r²SCAN predicts that MoAl (Cm) (on the lattice of VAl) has a mean nearest-neighbour (NN) spacing of 2.625 Å and a mean first-shell distance at the Mo site of 2.753 Å.